Computed values

1. CaMg2P2 (P-3m1), holes: HSE06+SOC 900 K Seebeck coefficient when doped to 1e+18 carriers per cubic centimeter 649 uV/K, 900 K Seebeck coefficient when doped to 1e+19 carriers per cubic centimeter 453 uV/K, 900 K Seebeck coefficient when doped to 1e+20 carriers per cubic centimeter 269 uV/K, 900 K Seebeck coefficient when doped to 1e+21 carriers per cubic centimeter 126 uV/K
2. ZnNb2Hf2 (I4/mmm): r²SCAN Drude plasma energy 5.2 eV, root-mean-square Fermi velocity 0.42 ×10⁶ m/s, logarithmic average phonon frequency ω_log 14 meV, λ-weighted rms phonon frequency √⟨ω²⟩ 16 meV, product λ⟨ω²⟩ of electron-phonon coupling strength and mean-square phonon energy 230 meV², phonon energy at which the cumulative electron-phonon coupling λ(ω) reaches half its total 16 meV
3. YLiP4O12 (C2/c): r²SCAN (remark: without LO-TO splitting) top zone-centre optical mode 1324 1/cm
4. Gd(NO3)(OH)2 (P21): r2SCAN+rVV10 and HSE06 (remark: signs depend on the cell's orientation) piezoelectric stress constant (e14) 0.02 C/m², piezoelectric stress constant (e16) 0.00 C/m², piezoelectric stress constant (e21) 0.12 C/m², piezoelectric stress constant (e22) 0.28 C/m², piezoelectric stress constant (e23) 0.32 C/m², piezoelectric stress constant (e25) -0.10 C/m²